Simulation summary

1. F-covered Si0.5Ge0.5(100) surface (2×1, 1 F on each dimer atom), etch step (*Ge)(*Si)SiF2 + HF(g) → (*Ge)SiF3 + *SiH (HF breaking the Si-Si back bond; once the site has reacted with 1 F2), at the Si that starts bonded to F at 1.59, F at 1.59, Si at 2.34 and Ge at 2.38 Å, whose 2.34 Å bond breaks, 1.22 nm² cell: RPBE//r2SCAN+rVV10 (remark: r2SCAN+rVV10 missed its lab check on barriers; one random arrangement of the alloy) ΔE‡ relative to the adsorbed reactants 1.38 eV, TS energy relative to isolated reactants 1.40 eV, reverse activation barrier 2.17 eV
2. F-covered monoclinic HfO2(-111), 18.3 F atoms/nm², ligand transfer F* + HCOOH → HCOO* + HF, which hands HCOO to a top Hf atom (originally bonded to 5 F and 3 O), 1.31 nm² cell: ωB97M-V//r2SCAN+rVV10 (remark: r2SCAN+rVV10 missed its lab check on barriers; the saddle may be that of another motion; the starting site has a lower form; the surface is metastable, as it has a lower form) intrinsic barrier from the adsorbed state 1.28 eV, transition state energy with respect to the separated reactants 0.00 eV, reverse barrier height referenced to the adsorbed products 0.05 eV
3. amorphous Si3N4 with 4.3 NH2 and 4.3 NH per nm², etch step (*N)3Si(NH2) + HF(g) + NH3(g) → (*N)3SiF + NH3(g) + NH3(g) (HF replacing NH2, with NH3 as the proton's relay), at the Si that starts bonded to N at 1.72, N at 1.75, N at 1.77 and N at 1.77 Å, whose 1.72 Å bond breaks, 1.16 nm² cell: RPBE//r2SCAN+rVV10 (remark: r2SCAN+rVV10 missed its lab check on barriers; a lower adsorbed state, with the proton already passed, may exist; a proton is already shared or passed in the adsorbed state; its edge-sharing tetrahedra may be unusually reactive; one patch of a glass that a learned potential made; one site of one small amorphous model; the surface is metastable, as it has a lower form) ΔE‡ relative to the adsorbed reactants 1.22 eV
4. amorphous SiO2 with 4.1 F/nm², ligand transfer F* + HCl → Cl* + HF, which hands Cl to a top Si atom (originally bonded to 3 O and 1 F), 1.45 nm² cell: ωB97M-V//r2SCAN+rVV10 with a CCSD(T) cluster correction (remark: r2SCAN+rVV10 missed its lab check on barriers; one patch of a glass that a learned potential made) intrinsic barrier from the adsorbed state 2.19 eV, transition state energy with respect to the separated reactants 1.92 eV, reverse barrier height referenced to the adsorbed products 1.61 eV, overall barrier including desorption (largest rise from any state to a later one) 2.19 eV
5. Si(100) (2×1) reconstructed surface with every dimer atom capped by one H, reaction Mo(MeCp)(CO)2(NO) → Mo(CO)2(NO)* + MeCp* (opening one of the surface's Si-Si bonds; Mo(MeCp)(CO)2(NO) = dicarbonyl(methylcyclopentadienyl)(nitrosyl)molybdenum), 1.18 nm² cell: ωB97M-V//r2SCAN+rVV10 (remark: r2SCAN+rVV10 missed its lab check on barriers; a lower path may exist) transition-state energy relative to the adsorbed state 3.13 eV, E_TS relative to the separated reactants 2.42 eV
6. H-covered 4H-SiC(0001) with bilayer steps, reaction SiH4(g) + H* → SiH3* + H2(g) (exchange with a surface group; the molecule's Si atom gives one of its own H atoms to the leaving group, and takes the surface's) at a surface C atom at a step's edge, 2.62 nm² cell: ωB97M-V//r2SCAN+rVV10 with a CCSD(T) cluster correction (remark: not checked against measurements; a higher saddle may lie on the way; the saddle covers only a later part of the step) forward reaction barrier from the adsorbed state 3.42 eV, E_TS relative to separated reactants 3.17 eV, E_b,rev referenced to the adsorbed products 2.87 eV, overall energy barrier including desorption (largest rise from any state to a later one) 3.42 eV
7. pristine TiN(100), reaction IiPr → C9H15N2* + H* (by C-H scission, on the surface's metal atoms; IiPr = 1,3-diisopropylimidazol-2-ylidene), 1.16 nm² cell: RPBE//r2SCAN+rVV10 (remark: r2SCAN+rVV10 missed its lab check on barriers; crowded by its periodic images) transition-state energy relative to the adsorbed state 1.92 eV
8. otherwise hydrogen-covered germanium (110) surface, reaction Si2H5* → SiH* + SiH4(g) (elimination from an adsorbed fragment; the group's SiH3 leaves with one of its own H atoms) at two bonded surface atoms (Ge-Si2H5 and Ge-H), 1.36 nm² cell: rev-vdW-DF2//r2SCAN+rVV10 (remark: not checked against measurements) forward reaction barrier, E_a,fwd 1.53 eV, E_b,rev referenced to the adsorbed products 0.07 eV, overall energy barrier including desorption (largest rise from any state to a later one) 1.65 eV
9. clean, unfunctionalized surface of amorphous Al2O3, reaction Hf(NEtMe)4 → Hf(NEtMe)3* + NEtMe* (Hf(NEtMe)4 = tetrakis(ethylmethylamido)hafnium), 1.11 nm² cell: HSE06-D3(BJ)//r2SCAN+rVV10 (remark: r2SCAN+rVV10 missed its lab check on barriers; an unconfirmed saddle; crowded by its periodic images; includes a rearrangement of the surface; one patch of a glass that a learned potential made) transition-state energy relative to the adsorbed state 1.21 eV
10. a-InGaZnO4 with 6.9 OH/nm², reaction O-MoO2Cl* + H2O → O-MoO2(OH)* + HCl (co-reactant's ligand exchange; following O-H* + MoO2Cl2 → O-MoO2Cl* + HCl; the grafted Mo is bonded to one O and one OH of the surface), 1.16 nm² cell: r2SCAN+rVV10 (remark: this method missed its lab check on barriers; a higher saddle may lie on the way; no saddle was found; one patch of a glass that a learned potential made; the barrier may be largely the molecule's release from another site) forward reaction barrier from the adsorbed state 1.52 eV